First-principles data

* WMoAl10 [P312], Zn substituting for Al (site 3 of 5), 1 in 30: DFT-PBE (remark: doubtful: it includes the strain energy of another functional's geometry) substitution energy E_sub 0.5 eV
* CdCl2-type NiCl2 [R-3m], 2D sheet, 2L: DFT (LDA) electron affinity (EA) 5.6 eV
* Mn2LaSi2 [I4/mmm], (101)-oriented surface, 11.3 Å thick: revPBE work function Φ 4.3 eV
* NbSSe [R3m], 2D sheet, 3L: vdW-DF-cx (remark: doubtful) work function Φ 5.9 eV